Ta4VC5 (I4/m) by r2SCAN meta-GGA => calculated density 12.80 g/cm³, E$_{compound}$ − E$_{competing}$ phases 20 meV/atom, DOS at the Fermi level 0.30 per eV per atom
SnSi$_{20}$As$_{24}$ (C2/m, monoclinic) by r2SCAN+rVV10 => calculated density 3.99 g/cm³, cohesive energy per atom 3.92 eV per atom, DOS at the Fermi level 0.038 per eV per atom
lanthanum metal (C2/m, monoclinic) by r2SCAN+rVV10 => calculated density 6.21 g/cm³, cohesive energy per atom 4.25 eV per atom, DOS at the Fermi level 1.151 per eV per atom; vs experiment: La (P63/mmc): cohesive energy 435 kJ/mol (298 K, enthalpy of atomisation); La (α, P63/mmc): density 6.19 g/cm³
Sr2LaO3 (I4/mmm) by r2SCAN+rVV10 => calculated density 5.94 g/cm³, E$_{compound}$ − E$_{competing}$ phases 49 meV/atom, cohesive energy per atom 5.81 eV per atom, DOS at the Fermi level 0.22 per eV per atom
BePd$_{6}$Sc$_{2}$ (Fm-3m, cubic) by r2SCAN meta-GGA => calculated density 9.00 g/cm³, E$_{compound}$ − E$_{competing}$ phases -8 meV/atom, cohesive energy per atom 4.89 eV per atom, DOS at the Fermi level 0.14 per eV per atom
Be3TaN3 (P-6m2) by r2SCAN meta-GGA => calculated density 7.51 g/cm³, E$_{compound}$ − E$_{competing}$ phases 39 meV/atom, cohesive energy per atom 6.04 eV per atom
Ga$_{6}$CoFe (Cmmm, orthorhombic) by GGA-PBEsol => calculated density 7.24 g/cm³, DOS at the Fermi level 0.44 per eV per atom
TiSnB2O3N2 (P312) by r2SCAN meta-GGA => calculated density 3.27 g/cm³, E$_{compound}$ − E$_{competing}$ phases 15 meV/atom, cohesive energy per atom 6.29 eV per atom
ScTaGe (I4/mmm) by r2SCAN meta-GGA => calculated density 8.74 g/cm³, E$_{compound}$ − E$_{competing}$ phases 23 meV/atom, cohesive energy per atom 5.93 eV per atom, DOS at the Fermi level 0.67 per eV per atom
GaMoB (Cmcm, orthorhombic) by r2SCAN meta-GGA => calculated density 8.41 g/cm³, cohesive energy per atom 5.19 eV per atom, DOS at the Fermi level 0.23 per eV per atom
PdNiMo (Pmmn, orthorhombic) by r2SCAN meta-GGA => calculated density 10.71 g/cm³, E$_{compound}$ − E$_{competing}$ phases 32 meV/atom, cohesive energy per atom 4.83 eV per atom, DOS at the Fermi level 0.63 per eV per atom
α-manganese sulphate by r2SCAN+U => calculated density 3.44 g/cm³, E$_{compound}$ − E$_{competing}$ phases -130 meV/atom; vs experiment: density 3.47 g/cm³ (α, X-ray density, from lattice constants)
ThTeS (P4/nmm, tetragonal) by r2SCAN meta-GGA => calculated density 7.94 g/cm³, E$_{compound}$ − E$_{competing}$ phases 7 meV/atom, cohesive energy per atom 5.67 eV per atom
ScCu4As2 (P42/mnm) by r2SCAN meta-GGA => calculated density 7.37 g/cm³, E$_{compound}$ − E$_{competing}$ phases 53 meV/atom, cohesive energy per atom 4.02 eV per atom, DOS at the Fermi level 0.27 per eV per atom
V$_{7}$TiMnAg$_{7}$O$_{8}$F$_{32}$ (P1, triclinic) by r2SCAN meta-GGA => calculated density 4.47 g/cm³, E$_{compound}$ − E$_{competing}$ phases 20 meV/atom, cohesive energy per atom 4.55 eV per atom
K2Na2Bi2Si2O7(CO3)2 (C2) by r2SCAN+rVV10 => calculated density 4.46 g/cm³, E$_{compound}$ − E$_{competing}$ phases 32 meV/atom, cohesive energy per atom 5.19 eV per atom
AlSi$_{12}$C$_{12}$NH (P-3m1, trigonal) by r2SCAN meta-GGA => calculated density 3.10 g/cm³, E$_{compound}$ − E$_{competing}$ phases 26 meV/atom, cohesive energy per atom 6.22 eV per atom
Bi$_{6}$As$_{10}$O$_{23}$ (P1, triclinic) by r2SCAN+rVV10 => calculated density 6.41 g/cm³, cohesive energy per atom 4.17 eV per atom
LiKSi$_{10}$O$_{21}$ (P2/c, monoclinic) by r2SCAN+rVV10 => calculated density 2.56 g/cm³, E$_{compound}$ − E$_{competing}$ phases 44 meV/atom, cohesive energy per atom 6.30 eV per atom
GaYSrGeO$_{6}$ (Pc, monoclinic) by r2SCAN+rVV10 => calculated density 6.28 g/cm³, E$_{compound}$ − E$_{competing}$ phases 64 meV/atom, cohesive energy per atom 5.84 eV per atom
MgTiMoO6 (P312) by r2SCAN meta-GGA => calculated density 4.47 g/cm³, cohesive energy per atom 5.90 eV per atom
CuNa$_{3}$Te$_{2}$ (Ibam, orthorhombic) by r2SCAN meta-GGA => calculated density 3.86 g/cm³, E$_{compound}$ − E$_{competing}$ phases 121 meV/atom, cohesive energy per atom 2.70 eV per atom
ZnAl6As4Se2S2 (I-4m2) by r2SCAN+rVV10 => calculated density 3.64 g/cm³, cohesive energy per atom 4.00 eV per atom
delafossite CoCuO$_{2}$ by r2SCAN+U => calculated density 6.52 g/cm³, E$_{compound}$ − E$_{competing}$ phases -16 meV/atom